When rhombohedral ScAlPAs [R3m] is calculated with DFT (PBEsol), the effective mass of electrons is 1.40 m₀.
We ran AM05 on monoclinic ordered Rb0.5Cs0.25K0.25AgTe [C2/m] and found that its effective mass of electrons is 0.07 m₀.
We ran DFT (PBEsol) on cubic VIrGe [F-43m] (remark: doubtful: the gap is so narrow that the bands may be inverted) and found that its effective mass of electrons is 0.36 m₀.
We ran DFT (PBEsol) on hexagonal BaPdO3 [P6_3/mmc] and found that its effective mass of electrons is 0.96 m₀.
When AgScSe2 [I-42d] is calculated with hybrid DFT (HSE06), the effective mass of electrons is 0.93 m₀.
When Hg3ZnSeSTe2 [Amm2] is calculated with hybrid DFT (HSE06), the effective mass of electrons is 0.04 m₀.
When GaAlB2As3P [Pm] is calculated with DFT (r2SCAN) (remark: doubtful), the effective mass of electrons is 0.34 m₀.
We ran DFT (PBEsol) on orthorhombic ordered Mg0.5Cd0.5S0.25Se0.5Te0.25 [Amm2] and found that its effective mass of electrons is 0.14 m₀.
When tetragonal Zr2Co2BiSb [P-4m2] (1:1 superlattice) is calculated with r2SCAN+SOC (remark: doubtful), the effective mass of electrons is 1.62 m₀.
We ran r2SCAN+D3(BJ)-ATM on monoclinic K4AuHCl2 [P2/m] and found that its effective mass of electrons is 0.54 m₀.
We ran hybrid DFT (HSE06) on tetragonal ordered Mg0.2Cd0.8O [I-4] and found that its effective mass of electrons is 0.22 m₀.
We ran LAK on cubic ScPtP [F-43m] (remark: doubtful: the gap is so narrow that the bands may be inverted) and found that its effective mass of electrons is 0.04 m₀.